Compound, Symmetry, Case, Functional, Remark, "Distance from the Rh atom to its nearest neighbour, P (charge 0) [Å]", Displacement of the Rh atom from the lattice site (charge 0) [Å], "Distance from the Rh atom to its nearest neighbour, P (charge -1) [Å]", Displacement of the Rh atom from the lattice site (charge -1) [Å], "Distance from the Rh atom to its nearest neighbour, P (charge -2) [Å]", Displacement of the Rh atom from the lattice site (charge -2) [Å]
InAlP₂, "P4̄m2, #115", substitutional Rh on the Al site (Rh_{Al}), DFT (r2SCAN), this charge state isn't settled, 2.30, 0.25, 2.31, 0.23, 2.33, 0.20